r2SCAN shifted to the HSE06 gap gives BSc₃Se₆ [Cmc2₁] a RI (long-wavelength limit) of 2.88, an electronic contribution to the dielectric constant of 8.31, a refractive index n (λ = 589 nm) of 3.33, a static electronic birefringence of 0.086, a birefringence at 589 nm of 0.254 and a photon energy at which the direct absorption coefficient reaches 1 μm⁻¹ of 2.12 eV.
r2SCAN shifted to the HSE06 gap predicts that InO₃Si [P3̄1m] has a RI (long-wavelength limit) of 1.85, an electronic contribution to the dielectric constant of 3.42, a refractive index n (λ = 589 nm) of 1.89, a static electronic birefringence of 0.132, a birefringence at 589 nm of 0.158 and an Abbe no. of 28.
r2SCAN shifted to the HSE06 gap predicts that Dy₂Li₃Se₆Sm [C2/m] has a RI (long-wavelength limit) of 2.48, an electronic contribution to the dielectric constant of 6.13, a refractive index n (λ = 589 nm) of 2.65, a static electronic birefringence of 0.110, a birefringence at 589 nm of 0.150 and a photon energy at which the direct absorption coefficient reaches 1 μm⁻¹ of 3.41 eV.
r2SCAN+U shifted to the HSE06 gap predicts that Cr₂MnO₈Rb [P1̄] has a RI (long-wavelength limit) of 2.07, an electronic contribution to the dielectric constant of 4.27, a refractive index n (λ = 589 nm) of 2.19, a static electronic birefringence of 0.094, a birefringence at 589 nm of 0.161 and a photon energy at which the direct absorption coefficient reaches 1 μm⁻¹ of 2.69 eV.
r2SCAN+U shifted to the HSE06 gap gives Mn₇O₂₄P₆ [P1̄] a RI (long-wavelength limit) of 1.87, an electronic contribution to the dielectric constant of 3.51, a refractive index n (λ = 589 nm) of 2.12, a static electronic birefringence of 0.229, a birefringence at 589 nm of 0.621 and a photon energy at which the direct absorption coefficient reaches 1 μm⁻¹ of 2.04 eV.
r2SCAN shifted to the HSE06 gap gives α-lithium orthoborate a RI (long-wavelength limit) of 1.57, an electronic contribution to the dielectric constant of 2.48, a refractive index n (λ = 589 nm) of 1.59, a static electronic birefringence of 0.059, a birefringence at 589 nm of 0.061 and an Abbe no. of 72.
r2SCAN shifted to the HSE06 gap predicts that La₂O₆RhZn [P2₁/c] has a RI (long-wavelength limit) of 2.65, an electronic contribution to the dielectric constant of 7.01, a refractive index n (λ = 589 nm) of 1.28, a static electronic birefringence of 0.236, a birefringence at 589 nm of 1.071 and a photon energy at which the direct absorption coefficient reaches 1 μm⁻¹ of 1.57 eV.
r2SCAN shifted to the HSE06 gap predicts that alpha-Eu₂GeS₄ has a RI (long-wavelength limit) of 2.37, an electronic contribution to the dielectric constant of 5.60, a refractive index n (λ = 589 nm) of 2.81, a static electronic birefringence of 0.136, a birefringence at 589 nm of 0.341 and a photon energy at which the direct absorption coefficient reaches 1 μm⁻¹ of 2.06 eV.
r2SCAN+rVV10 shifted to the HSE06 gap gives AgBr₆KPu [P3̄1c] a RI (long-wavelength limit) of 1.97, an electronic contribution to the dielectric constant of 3.87, a refractive index n (λ = 589 nm) of 1.77, a static electronic birefringence of 0.136, a birefringence at 589 nm of 0.127 and a photon energy at which the direct absorption coefficient reaches 1 μm⁻¹ of 1.48 eV.
r2SCAN+rVV10 shifted to the HSE06 gap gives C₄H₁₆Cl₂N₂O₁₀ [P2₁/c] a RI (long-wavelength limit) of 1.56, an electronic contribution to the dielectric constant of 2.44, a refractive index n (λ = 589 nm) of 1.57, a static electronic birefringence of 0.016, a birefringence at 589 nm of 0.016 and an Abbe no. of 82.
r2SCAN+rVV10 shifted to the HSE06 gap predicts that GdOSeTl [P4/nmm] has a RI (long-wavelength limit) of 2.99, an electronic contribution to the dielectric constant of 8.97, a refractive index n (λ = 589 nm) of 3.64, a static electronic birefringence of 0.162, a birefringence at 589 nm of 0.449 and a photon energy at which the direct absorption coefficient reaches 1 μm⁻¹ of 1.89 eV.
r2SCAN+rVV10 shifted to the HSE06 gap predicts that C₁₂H₂₂F₃OP [Cc] has a RI (long-wavelength limit) of 1.61, an electronic contribution to the dielectric constant of 2.58, a refractive index n (λ = 589 nm) of 1.63, a static electronic birefringence of 0.076, a birefringence at 589 nm of 0.093 and an Abbe no. of 42.
r2SCAN shifted to the HSE06 gap predicts that CuGa₂O₁₀Se₃ [Pmna] has a RI (long-wavelength limit) of 1.82, an electronic contribution to the dielectric constant of 3.33, a refractive index n (λ = 589 nm) of 1.85, a static electronic birefringence of 0.103, a birefringence at 589 nm of 0.116 and an Abbe no. of 36.
r2SCAN+rVV10 shifted to the HSE06 gap predicts that CdRb₂S₄Th [P2/m] has a RI (long-wavelength limit) of 2.22, an electronic contribution to the dielectric constant of 4.92, a refractive index n (λ = 589 nm) of 2.33, a static electronic birefringence of 0.116, a birefringence at 589 nm of 0.149 and an Abbe no. of 14.
r2SCAN shifted to the HSE06 gap + SOC gives HfNiPb [F4̄3m] a RI (long-wavelength limit) of 4.51, an electronic contribution to the dielectric constant of 20.3, a refractive index n (λ = 589 nm) of 4.87, a photon energy at which the direct absorption coefficient reaches 1 μm⁻¹ of 1.08 eV, a calculated absorption onset energy minus bandgap of 0.82 eV and a photon energy at which the direct absorption coefficient reaches 10 μm⁻¹ of 1.34 eV.
r2SCAN+U shifted to the HSE06 gap predicts that Cs₄O₁₂PaU₃ [Im3̄m] has a RI (long-wavelength limit) of 2.09, an electronic contribution to the dielectric constant of 4.35, a refractive index n (λ = 589 nm) of 2.14, an Abbe no. of 28, a photon energy at which the direct absorption coefficient reaches 1 μm⁻¹ of 4.72 eV and a calculated absorption onset energy minus bandgap of 0.93 eV.
r2SCAN shifted to the HSE06 gap gives BaSe2O5 [P21/c] a RI (long-wavelength limit) of 1.87, an electronic contribution to the dielectric constant of 3.50, a refractive index n (λ = 589 nm) of 1.91, a static electronic birefringence of 0.051, a birefringence at 589 nm of 0.052 and an Abbe no. of 34.
r2SCAN+rVV10 shifted to the HSE06 gap gives CeRbSTe [R3m] a RI (long-wavelength limit) of 2.19, an electronic contribution to the dielectric constant of 4.79, a refractive index n (λ = 589 nm) of 2.31, a static electronic birefringence of 0.103, a birefringence at 589 nm of 0.141 and a photon energy at which the direct absorption coefficient reaches 1 μm⁻¹ of 2.48 eV.
r2SCAN+rVV10 shifted to the HSE06 gap gives ErPaS₆Sr₂ [P2₁/c] a RI (long-wavelength limit) of 2.37, an electronic contribution to the dielectric constant of 5.61, a refractive index n (λ = 589 nm) of 2.51, a static electronic birefringence of 0.025, a birefringence at 589 nm of 0.029 and an Abbe no. of 12.
r2SCAN+U shifted to the HSE06 gap predicts that CuMg14CoO16 [Pmmm] has a RI (long-wavelength limit) of 1.77, an electronic contribution to the dielectric constant of 3.12, a refractive index n (λ = 589 nm) of 1.82, a static electronic birefringence of 0.144, a birefringence at 589 nm of 0.224 and an Abbe no. of 13.
r2SCAN+U shifted to the HSE06 gap gives LaUMoO6 [P-31c] a RI (long-wavelength limit) of 2.24, an electronic contribution to the dielectric constant of 5.01, a refractive index n (λ = 589 nm) of 2.27, a static electronic birefringence of 0.262, a birefringence at 589 nm of 0.196 and a photon energy at which the direct absorption coefficient reaches 1 μm⁻¹ of 1.67 eV.
r2SCAN shifted to the HSE06 gap predicts that K2PaMoO6 [I4/mmm] has a RI (long-wavelength limit) of 2.21, an electronic contribution to the dielectric constant of 4.90, a refractive index n (λ = 589 nm) of 2.35, a static electronic birefringence of 0.056, a birefringence at 589 nm of 0.256 and a photon energy at which the direct absorption coefficient reaches 1 μm⁻¹ of 1.93 eV.
Experimentally, Al(OH)3 (P21/c) has a refractive index of 1.57 (mean index). Experimentally, Al(OH)3 (gibbsite, P21/c) has a size of the birefringence of 0.023 (single crystal, at 589 nm, maximum birefringence). r2SCAN shifted to the HSE06 gap gives Al(OH)3 [P212121] a RI (long-wavelength limit) of 1.61, an electronic contribution to the dielectric constant of 2.59, a refractive index n (λ = 589 nm) of 1.62, a static electronic birefringence of 0.021, a birefringence at 589 nm of 0.022 and an Abbe no. of 97.
r2SCAN shifted to the HSE06 gap gives Mg₃O₈Ta₂ [C2/c] a RI (long-wavelength limit) of 1.86, an electronic contribution to the dielectric constant of 3.46, a refractive index n (λ = 589 nm) of 1.89, a static electronic birefringence of 0.022, a birefringence at 589 nm of 0.024 and an Abbe no. of 42.
r2SCAN+rVV10 shifted to the HSE06 gap gives Cl₄HgTl₂ [Pbam] a RI (long-wavelength limit) of 2.06, an electronic contribution to the dielectric constant of 4.24, a refractive index n (λ = 589 nm) of 2.13, a static electronic birefringence of 0.042, a birefringence at 589 nm of 0.048 and an Abbe no. of 20.
r2SCAN+rVV10 shifted to the HSE06 gap gives Cl₃EuFr [P4/mbm] a RI (long-wavelength limit) of 1.68, an electronic contribution to the dielectric constant of 2.83, a refractive index n (λ = 589 nm) of 1.72, a static electronic birefringence of 0.004, a birefringence at 589 nm of 0.006 and an Abbe no. of 21.
r2SCAN+rVV10 shifted to the HSE06 gap gives K3Tl3HgBr8 [R-3m] a RI (long-wavelength limit) of 1.88, an electronic contribution to the dielectric constant of 3.52, a refractive index n (λ = 589 nm) of 1.94, a static electronic birefringence of 0.041, a birefringence at 589 nm of 0.050 and an Abbe no. of 19.
r2SCAN+rVV10 shifted to the HSE06 gap gives Cs3CaPb2Cl9 [P-3m1] a RI (long-wavelength limit) of 1.80, an electronic contribution to the dielectric constant of 3.25, a refractive index n (λ = 589 nm) of 1.85, a static electronic birefringence of 0.001, a birefringence at 589 nm of 0.002 and an Abbe no. of 23.
r2SCAN+rVV10 shifted to the HSE06 gap predicts that C₃₂H₃₀N₆O₆V₂ [P1̄] has a RI (long-wavelength limit) of 1.86, an electronic contribution to the dielectric constant of 3.45, a refractive index n (λ = 589 nm) of 1.93, a static electronic birefringence of 0.261, a birefringence at 589 nm of 0.310 and an Abbe no. of 13.
r2SCAN+U shifted to the HSE06 gap predicts that F₇Fr₂U [C2/c] has a RI (long-wavelength limit) of 1.63, an electronic contribution to the dielectric constant of 2.65, a refractive index n (λ = 589 nm) of 1.65, a static electronic birefringence of 0.034, a birefringence at 589 nm of 0.037 and an Abbe no. of 49.
r2SCAN shifted to the HSE06 gap predicts that 6H-perovskite Ba₃MgO₉Sb₂ has a RI (long-wavelength limit) of 1.89, an electronic contribution to the dielectric constant of 3.58, a refractive index n (λ = 589 nm) of 1.92, a static electronic birefringence of 0.010, a birefringence at 589 nm of 0.011 and an Abbe no. of 46.
r2SCAN shifted to the HSE06 gap predicts that KLaP₂S₆ [P2₁/c] has a RI (long-wavelength limit) of 2.23, an electronic contribution to the dielectric constant of 4.99, a refractive index n (λ = 589 nm) of 2.33, a static electronic birefringence of 0.098, a birefringence at 589 nm of 0.109 and an Abbe no. of 18.